Simulation summary

Crystal, Symmetry, System, Theory, Remark, Result
titanium carbide (TiC), No. 225, "vacancy-mediated migration of Rh, Ti-site species + V_Ti pair, chemical-potential range cut off by elemental precipitation or spontaneous vacancies, stability against other compounds not imposed", optB86b-vdW on r2SCAN geometries, the same calculation in r2SCAN missed its lab check; an upper bound; a lower path may be missing; diffusion in real samples may be far faster, "activation energy of diffusion with equilibrium vacancies, Ti-rich 9.50 eV; activation energy of diffusion with equilibrium vacancies, C-rich 8.64 eV"
porous organosilicate glass (SiCOH) with a CH3:Si ratio of 2:3 (Si₂₇C₁₈O₄₅H₅₄ model), -, "reaction Si-CH3 + CH3OH → Si-OCH3 + CH4 of one molecule with one Si-CH3 bond, lowest value found among bonds of this type", r2SCAN+rVV10, this method missed its lab check on reaction energies; the glass is a bond-switching model, "E_products − E_reactants (free molecule and empty glass as reactants, byproduct removed to the gas phase) -1.30 eV"
Mo(N(CH₃)₂)4* → Mo(N(CH₃)₂)3* + N(CH₃)₂* on Si-precovered Mo(110) (11.4 Si nm⁻²), -, simulation cell of 1.75 nm² in the surface plane, rev-vdW-DF2, the surface itself rearranges; DFT didn't follow the whole path, "Mo-N separation at the saddle point for the dissociating bond 2.02 angstrom; TS imaginary mode frequency with a frozen slab (absolute value) 72 1/cm; Bader charge on the adsorbate in the transition state (net) 0.56 e; ZPE correction to Ea,fwd -0.02 eV"
intermediate II of the aqueous-phase acid hydrolysis of Si–N in Si(NH₂)₂(OH)–NHSiH₃ (silicon nitride cluster) with H₃O⁺, -, "2 further explicit waters, etchant at 1 mol/L, associative path; at this point: adduct", ωB97M-V/SMD//B3LYP-D4, -, Wiberg bond order (WBO) of the silicon–nitrogen bond to the leaving group 0.71; partial charge on the central Si from IAO population analysis 1.80 e; q_IAO(leaving N) -1.18 e